Simulation summary

[HSE06 with spin–orbit coupling] CuGa3As2Se2 in P-4m2, No. 115, hole carriers: Seebeck coefficient S at T = 900 K and doping concentration 1e+18 cm⁻³ = 624 μV/K, Seebeck coefficient S at T = 900 K and doping concentration 1e+19 cm⁻³ = 462 μV/K, Seebeck coefficient S at T = 900 K and doping concentration 1e+20 cm⁻³ = 272 μV/K, Seebeck coefficient S at T = 900 K and doping concentration 1e+21 cm⁻³ = 120 μV/K
[r2SCAN with spin–orbit coupling] K3BaCu7S6 in C2/m, No. 12, hole carriers (remark: The undoped crystal's own electrons and holes change the coefficient by 10 μV/K or more up to 10¹⁸ per cm³ at 300 K, up to 10¹⁹ at 600 K and up to 10²⁰ at 900 K, and the second set's often at heavier doping and lower temperature too. Those values, of which some even have their sign reversed, hang on the gap, and on giving electrons and holes the same relaxation time. r2SCAN usually makes a gap too narrow. HSE06 gives these bands a gap of 1.12 eV): Seebeck coefficient S at T = 900 K and doping concentration 1e+18 cm⁻³ = -102 μV/K, Seebeck coefficient S at T = 900 K and doping concentration 1e+19 cm⁻³ = -58 μV/K, Seebeck coefficient S at T = 900 K and doping concentration 1e+20 cm⁻³ = 210 μV/K, Seebeck coefficient S at T = 900 K and doping concentration 1e+21 cm⁻³ = 121 μV/K
[HSE06 with spin–orbit coupling] SrCa2BN3 in P4/mmm, No. 123, free carriers (electrons): Seebeck coefficient S at T = 900 K and doping concentration 1e+18 cm⁻³ = -444 μV/K, Seebeck coefficient S at T = 900 K and doping concentration 1e+19 cm⁻³ = -322 μV/K, Seebeck coefficient S at T = 900 K and doping concentration 1e+20 cm⁻³ = -145 μV/K
[HSE06 with spin–orbit coupling] CaSnO3 in Cmcm, No. 63, free carriers (electrons): Seebeck coefficient S at T = 900 K and doping concentration 1e+18 cm⁻³ = -501 μV/K, Seebeck coefficient S at T = 900 K and doping concentration 1e+19 cm⁻³ = -306 μV/K, Seebeck coefficient S at T = 900 K and doping concentration 1e+20 cm⁻³ = -130 μV/K
[HSE06 with spin–orbit coupling] BaAg2SiTe3Se in P1, No. 1, free carriers (electrons): Seebeck coefficient S at T = 900 K and doping concentration 1e+18 cm⁻³ = -185 μV/K, Seebeck coefficient S at T = 900 K and doping concentration 1e+19 cm⁻³ = -314 μV/K, Seebeck coefficient S at T = 900 K and doping concentration 1e+20 cm⁻³ = -149 μV/K
[r2SCAN with spin–orbit coupling] BeCdSn2As4 in I-4, No. 82, hole carriers (remark: The undoped crystal's own electrons and holes change the coefficient by 10 μV/K or more up to 10¹⁸ per cm³ at 600 K and up to 10¹⁹ at 900 K, and the second set's often at heavier doping and lower temperature too. Those values, of which some even have their sign reversed, hang on the gap, and on giving electrons and holes the same relaxation time. r2SCAN usually makes a gap too narrow. HSE06 gives these bands a gap of 0.77 eV): Seebeck coefficient S at T = 900 K and doping concentration 1e+18 cm⁻³ = -23 μV/K, Seebeck coefficient S at T = 900 K and doping concentration 1e+19 cm⁻³ = 370 μV/K, Seebeck coefficient S at T = 900 K and doping concentration 1e+20 cm⁻³ = 242 μV/K, Seebeck coefficient S at T = 900 K and doping concentration 1e+21 cm⁻³ = 109 μV/K
[HSE06 with spin–orbit coupling] CuAu-ordered Ga2AsP in P-4m2, holes: Seebeck coefficient S at T = 900 K and doping concentration 1e+18 cm⁻³ = 642 μV/K, Seebeck coefficient S at T = 900 K and doping concentration 1e+19 cm⁻³ = 445 μV/K, Seebeck coefficient S at T = 900 K and doping concentration 1e+20 cm⁻³ = 257 μV/K, Seebeck coefficient S at T = 900 K and doping concentration 1e+21 cm⁻³ = 108 μV/K
[r2SCAN with spin–orbit coupling] ordered MoSe1.5S0.5 in P3m1, No. 156, free carriers (electrons) (remark: The undoped crystal's own electrons and holes change the coefficient by 10 μV/K or more up to 10¹⁹ per cm³ at 900 K, and the second set's often at heavier doping and lower temperature too. Those values hang on the gap, and on giving electrons and holes the same relaxation time. r2SCAN usually makes a gap too narrow. HSE06 gives these bands a gap of 1.19 eV): Seebeck coefficient S at T = 900 K and doping concentration 1e+18 cm⁻³ = -348 μV/K, Seebeck coefficient S at T = 900 K and doping concentration 1e+19 cm⁻³ = -517 μV/K, Seebeck coefficient S at T = 900 K and doping concentration 1e+20 cm⁻³ = -334 μV/K, Seebeck coefficient S at T = 900 K and doping concentration 1e+21 cm⁻³ = -153 μV/K
[HSE06 with spin–orbit coupling] SnSe5 in C2/m, No. 12, free carriers (electrons): Seebeck coefficient S at T = 900 K and doping concentration 1e+18 cm⁻³ = -366 μV/K, Seebeck coefficient S at T = 900 K and doping concentration 1e+19 cm⁻³ = -392 μV/K, Seebeck coefficient S at T = 900 K and doping concentration 1e+20 cm⁻³ = -217 μV/K, Seebeck coefficient S at T = 900 K and doping concentration 1e+21 cm⁻³ = -78 μV/K
[HSE06 with spin–orbit coupling] α-Li3AlH6, free carriers (electrons): Seebeck coefficient S at T = 900 K and doping concentration 1e+18 cm⁻³ = -783 μV/K, Seebeck coefficient S at T = 900 K and doping concentration 1e+19 cm⁻³ = -585 μV/K, Seebeck coefficient S at T = 900 K and doping concentration 1e+20 cm⁻³ = -387 μV/K, Seebeck coefficient S at T = 900 K and doping concentration 1e+21 cm⁻³ = -192 μV/K
[HSE06 with spin–orbit coupling] Ag3AsO4 in P-43n, electrons: Seebeck coefficient S at T = 900 K and doping concentration 1e+18 cm⁻³ = -490 μV/K, Seebeck coefficient S at T = 900 K and doping concentration 1e+19 cm⁻³ = -296 μV/K, Seebeck coefficient S at T = 900 K and doping concentration 1e+20 cm⁻³ = -124 μV/K
[HSE06 with spin–orbit coupling] PtN2S2 in C2/m, No. 12, hole carriers: Seebeck coefficient S at T = 900 K and doping concentration 1e+18 cm⁻³ = 883 μV/K, Seebeck coefficient S at T = 900 K and doping concentration 1e+19 cm⁻³ = 685 μV/K, Seebeck coefficient S at T = 900 K and doping concentration 1e+20 cm⁻³ = 487 μV/K, Seebeck coefficient S at T = 900 K and doping concentration 1e+21 cm⁻³ = 287 μV/K
[HSE06 with spin–orbit coupling] InAl7N8 in Cm, holes: Seebeck coefficient S at T = 900 K and doping concentration 1e+18 cm⁻³ = 836 μV/K, Seebeck coefficient S at T = 900 K and doping concentration 1e+19 cm⁻³ = 638 μV/K, Seebeck coefficient S at T = 900 K and doping concentration 1e+20 cm⁻³ = 440 μV/K, Seebeck coefficient S at T = 900 K and doping concentration 1e+21 cm⁻³ = 246 μV/K
[r2SCAN with spin–orbit coupling] LaCuMg2S4 in Cmcm, electrons: Seebeck coefficient S at T = 900 K and doping concentration 1e+18 cm⁻³ = -559 μV/K, Seebeck coefficient S at T = 900 K and doping concentration 1e+19 cm⁻³ = -362 μV/K, Seebeck coefficient S at T = 900 K and doping concentration 1e+20 cm⁻³ = -178 μV/K, Seebeck coefficient S at T = 900 K and doping concentration 1e+21 cm⁻³ = -57 μV/K
[HSE06 with spin–orbit coupling] Sr2ZnO3 in Pnma, holes: Seebeck coefficient S at T = 900 K and doping concentration 1e+18 cm⁻³ = 824 μV/K, Seebeck coefficient S at T = 900 K and doping concentration 1e+19 cm⁻³ = 625 μV/K, Seebeck coefficient S at T = 900 K and doping concentration 1e+20 cm⁻³ = 428 μV/K, Seebeck coefficient S at T = 900 K and doping concentration 1e+21 cm⁻³ = 236 μV/K
[r2SCAN with spin–orbit coupling] B2 PbS, free carriers (electrons) (remark: The undoped crystal's own electrons and holes change the coefficient by 10 μV/K or more up to 10²¹ per cm³ at 300 K, up to 10²¹ at 600 K and up to 10²¹ at 900 K, and the second set's often at heavier doping and lower temperature too. Those values, of which some even have their sign reversed, hang on the overlap, and on giving electrons and holes the same relaxation time. r2SCAN can close a real gap. HSE06 gives these bands no gap): Seebeck coefficient S at T = 900 K and doping concentration 1e+18 cm⁻³ = 81 μV/K, Seebeck coefficient S at T = 900 K and doping concentration 1e+19 cm⁻³ = 81 μV/K, Seebeck coefficient S at T = 900 K and doping concentration 1e+20 cm⁻³ = 79 μV/K, Seebeck coefficient S at T = 900 K and doping concentration 1e+21 cm⁻³ = 31 μV/K